DFT results

According to DFT-PBEsol, the band of the bend of OH bonded to Si (mixed with the motion of the slab's own bonds; the 3rd highest in wavenumber of 3 such; one mode per cell) at the reacting site before the step O-H* + O-Hf(OH)3* → (O)2Hf(OH)2* + H2O (earlier: HfCl4 binds at O-H and loses Cl as HCl, then H2O replaces the grafted group's Cl with OH, releasing HCl (three times)) on amorphous SiO₂ with 4.1 OH/nm² (1.5 nm² supercell) (remark: such values missed their lab check in r2SCAN+rVV10; one small patch, and a learned potential made the glass) has a harmonic wavenumber of 831 cm-1.
According to DFT-PBEsol, the band of the antisymmetric Si-O stretch of O bonded to C and Si (mixed with the O-C stretch of CH3 bonded to O; one mode per cell) at the reacting site after the step Si-H* + SiPh(OMe)3 → Si-SiPh(OMe)2* + MeOH on H-saturated Si(100)-2×1 (two H per dimer, one on each Si) (1.2 nm² supercell) (remark: the product may have lower forms) has a harmonic wavenumber of 791 cm-1.
According to rev-vdW-DF2, the band of the O-H stretch of OH bonded to two Zn (mixed with the O-H stretch of OH bonded to Ga and In; one mode per cell) at the reacting site after the step O-H* + O-SiH3* → (O)2SiH2* + H2 (earlier: SiH3(NiPr2) binds at O-H and loses NiPr2 as HNiPr2) on amorphous InGaZnO₄ with 6.9 OH/nm² (1.2 nm² supercell) (remark: such values missed their lab check in r2SCAN+rVV10; one small patch, and a learned potential made the glass; the product may have lower forms) has a harmonic wavenumber of 3638 cm-1.